{"formula": "stibnite S3Sb2", "case": "F at an interstitial site", "xc": "r2SCAN+rVV10 with HSE06 band edges", "remark": "a lower state may be missing", "lowest stable charge state [e]": -1}
{"formula": "cubic ordered Mg0.75Cd0.25Te", "sg": "#215", "case": "Ag at an interstitial site, atomically ordered alloy", "xc": "DD-RSH-CAM", "remark": "a lower state may be missing; the guest may have taken a host atom's site; this method missed its lab check", "lowest stable charge state [e]": -1}
{"formula": "alpha-GeSe", "sg": "#62", "case": "substitutional Bi on the Se site", "xc": "hybrid DFT (HSE06)", "remark": "a further charge may be stable; not checked against measurements", "lowest stable charge state [e]": -1}
{"formula": "wurtzite BeO", "sg": "#186", "case": "substitutional Gd on the Be site", "xc": "DD-RSH-CAM", "remark": "this method missed its lab check", "lowest stable charge state [e]": -5}
{"formula": "cubic ordered AlSb0.125As0.875", "sg": "#216", "case": "substitutional Ta on the Al site, ordered-alloy host, Wyckoff position 16e, coordinated by 4 As atoms (mean bond length 2.48 Å)", "xc": "DD-RSH-CAM", "lowest stable charge state [e]": 0.00}
{"formula": "alpha-O2Te", "sg": "#92", "case": "substitutional Mn on the Te site", "xc": "DD-RSH-CAM", "remark": "this method missed its lab check", "lowest stable charge state [e]": -2}
{"formula": "orthorhombic CN4Si2", "sg": "#41", "case": "substitutional Cr on the C site", "xc": "r2SCAN with HSE06 band edges", "remark": "the carriers may be the host's own; a charge may not be stable; this method missed its lab check", "lowest stable charge state [e]": -3}
{"formula": "tetragonal O4SnZn2", "sg": "#91", "case": "Au at an interstitial site", "xc": "r2SCAN with HSE06 band edges", "remark": "a lower state may be missing; a further charge may be stable", "lowest stable charge state [e]": 1}
{"formula": "cubic ordered Mg0.125Zn0.875Se", "sg": "#216", "case": "Ti at an interstitial site, atomically ordered alloy", "xc": "DD-RSH-CAM", "remark": "a lower state may be missing; a further charge may be stable; this method missed its lab check", "lowest stable charge state [e]": 0.00}
{"formula": "rhombohedral LaAlO3", "sg": "R-3c", "case": "Mg on Al's site", "xc": "hybrid DFT (HSE06)", "remark": "a lower state may be missing; a further charge may be stable; not checked against measurements", "lowest stable charge state [e]": -1}
{"formula": "tetragonal ordered In0.5Al0.5P", "sg": "#115", "case": "substitutional Ge on the In site", "xc": "DD-RSH-CAM", "remark": "a lower state may be missing; a charge may not be stable; a further charge may be stable; this method missed its lab check", "lowest stable charge state [e]": -1}
{"formula": "zinc-blende TeZn", "case": "Fe at an interstitial site", "xc": "hybrid DFT (HSE06)", "remark": "a lower state may be missing; the guest may have taken a host atom's site; this method missed its lab check", "lowest stable charge state [e]": -1}
{"formula": "cubic ordered Ga0.75Al0.25P", "sg": "#215", "case": "Cr at an interstitial site, atomically ordered alloy", "xc": "r2SCAN with HSE06 band edges", "remark": "a lower state may be missing", "lowest stable charge state [e]": 0.00}
{"formula": "tetragonal ordered Mg0.5Zn0.5Se", "sg": "#115", "case": "substitutional Cu on the Mg site, atomically ordered alloy", "xc": "DD-RSH-CAM", "remark": "this method missed its lab check", "lowest stable charge state [e]": -1}
{"formula": "rhombohedral Bi2Te3", "sg": "R-3m", "case": "interstitial N", "xc": "hybrid DFT (HSE06)", "remark": "a lower state may be missing; a further charge may be stable; this method missed its lab check", "lowest stable charge state [e]": -1}
{"formula": "luzonite Ga3AlAs4", "sg": "P-43m", "case": "Bi on Ga's site, an ordered alloy", "xc": "r2SCAN with HSE06 band edges", "lowest stable charge state [e]": 0.00}